| compound | system | method | remark | ¹⁷⁷Hf Fermi contact hyperfine interaction [MHz] | ¹⁷⁷Hf dipolar HFC A_dip (A∥ = A_iso + 2A_dip) [MHz] |
|---|---|---|---|---|---|
| m-HfO2 | (Ta_Hf + N_i) complex, charge -3, spin 1/2, about C1 symmetry, nucleus: Hf with 7 O at 2.04 to 2.24 Å, 3.48 Å from the atom with the most spin | DD-PBE0 on HSE06 geometries | hardly checked against measurements for such a metal; the isotropic part lacks core polarization | 10.2 | -0.29 |